Computed values

At the the bands' velocities (r2SCAN, with PBEsol's spin-orbit correction) level, the Th-Pd-Al compound ThPdAl3 [I4mm, tetragonal] shows a plasma energy ħω_p calculated with r2SCAN, including any SOC shift of 3.99 eV.

At the the bands' velocities (r2SCAN, with PBEsol's spin-orbit correction) level, Hf4MoN4 [I4/m] shows a plasma energy ħω_p calculated with r2SCAN, including any SOC shift of 2.91 eV.